{"compound": "•Si≡SiO2 dangling-bond center close to the interface between SiO2 and (110)-oriented Si0.75Ge0.25 biaxially strained to Si", "system": "1.4 Å into the amorphous SiO2 from interface 1, total charge 0, reaction: Si• + HCl → Si-Cl + H", "method": "HSE06", "remark": "one path at one site in one model; not checked against measurements", "EIS relative to neutral DB + HCl(g) [eV]": 0.69, "ΔETS vs. DB⁰ + HCl(g) [eV]": 1.33, "final-state energy relative to the isolated neutral dangling bond and gas-phase HCl [eV]": 0.65, "asymptotic reaction energy (separated reactants to separated products) [eV]": 0.51}